Computed values

When substitutional Cr on the Si site in 4H-SiC (space group #186) (site 2b at 1/3 2/3 0.25) is calculated with r2SCAN with HSE06 band edges, the no. of unpaired e⁻ (charge +2) is 0.00, the no. of unpaired e⁻ (charge +1) is 1, the no. of unpaired e⁻ (charge 0) is 2 and the no. of unpaired e⁻ (charge -1) is 3.
We ran r2SCAN with HSE06 band edges on Li on Be's site in CdBe2Se3 (space group Fdd2) (site 8a at 0 0 0.5) (remark: further charges may be stable) and found that its no. of unpaired e⁻ (charge 0) is 1 and its no. of unpaired e⁻ (charge -1) is 0.00.